B$_2$NP (P-6m2, no. 187), fixed B$_2$NAs cell by DFT (LDA) -> bulk modulus 69 GPa
bismuth oxytelluride (I4/mmm, no. 139) by PET-OMAD-S (machine-learned potential) -> bulk modulus 78 GPa